Ag3CoCl2F6 (No. 2) by r²SCAN+U → volume 15.8 Å³ per atom